Simulation summary

| Compound | Space group | System | Functional | Remark | Result |
|---|---|---|---|---|---|
| MgZnSe2 | P-4m2 | Na on Mg's site, an ordered alloy, in the growth that favours it most, with chemical potentials relative to the elements of -1.92 eV for Na and -2.87 eV for Mg | r2SCAN+rVV10 with HSE06 band edges | not checked against measurements | ΔEf(q = +1) with the Fermi energy at the VBM 1.25 eV; ΔEf(q = -1) with the Fermi energy at the VBM 2.05 eV; formation energy for EF in the middle of the band gap 0.58 eV |
| CuAu-ordered AlAs2Ga | P-4m2, #115 | manganese-for-aluminum substitution, chemically ordered alloy, growth conditions giving the lowest formation energy, Δμ(Mn) = -0.51 eV, Δμ(Al) = -0.73 eV with respect to elemental Mn and Al | r2SCAN with HSE06 band edges | the defect may not keep this charge in a larger cell; not checked against measurements | ΔEf(q = -2) with the Fermi energy at the VBM 4.30 eV |